Calculated properties

Crystal & System & Theory & Remark & Ligand uptake energy (negative = exothermic) [eV] \\
\hline
GaF3(01-12) at its sixfold site & reaction Ga(acac)* + F* + Sn(acac)2(g) → Ga(acac)2* + SnF(acac)(g) at a top Ga atom (originally bonded to 6 F), 2.01 nm² cell & ωB97M-V//r2SCAN+rVV10 & not checked against measurements; a state may be metastable & -0.72 \\
surface-fluorinated α-Al₂O₃(0001), 10.2 F nm⁻² & reaction Al* + F* + HCOOH(g) → Al(HCOO)* + HF(g) at a top Al atom (originally bonded to 3 F and 3 O), 1.37 nm² cell of a rebuilt version of the surface & RPBE//r2SCAN+rVV10 & not checked against measurements; the surface has many rebuilt forms, and lower ones may exist & -0.71 \\
CuCl(110) & reaction Cu* + Cl* + Hhfac(g) → Cu(hfac)* + HCl(g) at a top Cu atom (originally bonded to 3 Cl), 1.60 nm² cell & HSE06-D3(BJ)//r2SCAN+rVV10 & not checked against measurements; the whole slab distorted, so it may not be the real surface & 1.02 \\
LaCl₃ (101̄0) & reaction La* + Cl* + HNMe2(g) → La(NMe2)* + HCl(g) at a top La atom (originally bonded to 8 Cl), 1.96 nm² surface cell & ωB97M-V//r2SCAN+rVV10 & not checked against measurements & 1.47 \\
α-AlF₃(112̄0) & reaction Al* + F* + HBr(g) → AlBr* + HF(g) at a top Al atom (originally bonded to 5 F), 1.39 nm² surface cell & rev-vdW-DF2//r2SCAN+rVV10 & not checked against measurements & 0.29 \\
fluorinated monoclinic ZrO₂(1̄11) surface at a F coverage of 18.0 nm⁻² & reaction Zr(CH3CN)* + CH3CN(g) → Zr(CH3CN)2* at a top Zr atom (originally bonded to 6 F; already out on the surface, 6.4 Å from its lattice site), 1.33 nm² cell of a rebuilt version of the surface & ωB97M-V//r2SCAN+rVV10 & not checked against measurements; a state may be metastable; includes a rearrangement of the surface; the surface has many rebuilt forms, and lower ones may exist; the surface is metastable, as it has a lower form & -1.48 \\
HfF₄ (1̄11) & reaction Hf(acac)2* + F* + Sn(acac)2(g) → Hf(acac)3* + SnF(acac)(g) at a top Hf atom (originally bonded to 6 F), 1.78 nm² surface cell & RPBE//r2SCAN+rVV10 & not checked against measurements; a state may be metastable & 1.71 \\
MnCl₂ (101̄4) & reaction Mn* + Cl* + NH3(g) → Mn(NH2)* + HCl(g) at a top Mn atom (originally bonded to 5 Cl), 1.58 nm² surface cell & r2SCAN+rVV10 & not checked against measurements & 0.98 \\
non-crystalline ZrF₄ & reaction ZrBr2* + F* + HBr(g) → ZrBr3* + HF(g) at a top Zr atom (originally bonded to 6 F), 1.39 nm² surface cell & ωB97M-V//r2SCAN+rVV10 & not checked against measurements; a state may be metastable; one site of one small amorphous model & 0.88 \\
SrF₂ (111) & reaction Sr(NMe2)* + F* + HNMe2(g) → Sr(NMe2)2* + HF(g) at a top Sr atom (originally bonded to 7 F), 1.29 nm² surface cell & r2SCAN+rVV10 & not checked against measurements & 2.19 \\
clean NiO(100) & reaction NiCl2* + PMe3(g) → NiCl2(PMe3)* at a top Ni atom (originally bonded to 5 O), 1.38 nm² surface cell & HSE06-D3(BJ)//r2SCAN+rVV10 & not checked against measurements & -1.58 \\
(110)-oriented rutile TiO₂ with a bare surface & reaction Ti(Me2amd)2* + H(Me2amd)(g) → Ti(Me2amd)3* + H* (on O) (Me2amd = N,N'-dimethylacetamidinate) at a top Ti atom (originally bonded to 5 O), 1.15 nm² surface cell & ωB97M-V//r2SCAN+rVV10 & not checked against measurements; a state may be metastable; crowded by its periodic images; sensitive to the slab's thickness & 0.60 \\
GaN(0001) with three Cl for every four top Ga atoms & reaction Ga* + Cl* + HCOOH(g) → Ga(HCOO)* + HCl(g) at a top Ga atom (originally bonded to 3 N and 2 Cl), 1.05 nm² surface cell & rev-vdW-DF2//r2SCAN+rVV10 & not checked against measurements; the polar slab has an unscreened field & -0.44 \\
fluorinated (111) facet of bixbyite In₂O₃ carrying 3.4 F per square nanometre & reaction In* + NMe3(g) → In(NMe3)* at a top In atom (originally bonded to 3 O and 3 F), 1.78 nm² surface cell & rev-vdW-DF2//r2SCAN+rVV10 & not checked against measurements; a state may be metastable & -0.64 \\
CoCl₂(101̄4) with an extra CoCl₂ formula unit & reaction Co* + DME(g) → Co(DME)* (DME = 1,2-dimethoxyethane) at the added Co atom (originally bonded to 4 Cl), 1.49 nm² surface cell & HSE06-D3(BJ)//r2SCAN+rVV10 & not checked against measurements & -1.70 \\